At the DFT-PBEsol level, AlSc₂ (10-10) in P6₃/mmc (slab thickness = 8.4 Å) shows a vacuum work function of 3.7 eV. According to DFT (LDA), NiAgBaP₂ (100) in I-4m2 (slab thickness = 6.2 Å) has a vacuum work function of 3.5 eV. At the DFT (LDA) level, a sheet of TiSnSSe3 in Pm (1 layer) shows a density of states within about 0.2 eV of the Fermi energy of 0.201 states/eV per atom. At the DFT-PBEsol level, substitutional N on the O site (site 2 of 8) in Zn₅Mg₃O₈ in Pm (substitution level 1/16) shows a substitution energy of 4.5 eV. At the DFT-PBEsol level, Ga₂Zn₁₆Se₃S₆Te₉ in P1 (middle dopant–dopant configuration) shows a minimum Ga–Ga separation of 4.507 Å. At the PBE+D3(BJ) level, GeSi₂N₄ (010) in P2₁/m (slab thickness = 7.4 Å) (remark: doubtful: it includes the strain energy of another functional's geometry) shows a surface formation energy of 2.7 J/m^2. At the DFT-PBEsol level, the (010) surface of Si2As2O in Cmc21 (9.5 Å film) shows a surface formation energy of 0.6 J/m^2. At the DFT-PBE level, SnPb₄Se₅ (11-20) in R-3m (slab thickness = 6.6 Å) (remark: doubtful: the gap is so narrow that the bands may be crossed or inverted) shows a calculated minimum direct energy gap of 0.101 eV. According to DFT-PBE, a thin (010)-oriented layer of Hg₂CdTe₃ (roughly 14 Å in thickness, a {110} face of the cubic parent, outermost tellurium substituted with sulfur) has an electron affinity χ of 4.9 eV. At the DFT-r2SCAN level, a neutral Pd interstitial in Pd (palladium) (27 atoms/cell) (remark: doubtful) shows a density of states within about 0.4 eV of the Fermi energy of 1.448 states/eV per atom. At the DFT-r2SCAN level, PtCoSi₂ (010) in Pmc2₁ (slab thickness = 5.9 Å) shows a mean distance to the closest neighbouring atom of 2.261 Å, a slab thickness between the outermost nuclei of 4.630 Å and a closest atom–atom distance of 2.227 Å. According to DFT-PBE, substitutional Al on the Mn site in a sheet of Bi₂MnTe₄ (substitution level 1/4) has a cell length a of 4.331 Å, a thickness between the outermost atoms of 10.88 Å, an avg. dopant–NN distance (6 neighbors) of 2.922 Å and a relative change in area per atom of -0.067 %. At the DFT-r2SCAN level, alpha-molybdenum disilicide in I4/mmm shows a density of states within about 0.4 eV of the Fermi energy of 0.091 states/eV per atom. According to DFT-PBEsol, the (10-11) surface of Fe4Co in R-3m (8.3 Å film) (remark: doubtful) has a density of states within about 0.2 eV of the Fermi energy of 2.131 states/eV per atom. At the DFT-PBE level, ScInO₃ in R3c shows a cell length a of 5.459 Å and a cell length c of 14.62 Å. At the PBE+SOC level, MoZr₃C₄ in C2/m shows a density of states within about 0.4 eV of the Fermi energy of 0.342 states/eV per atom.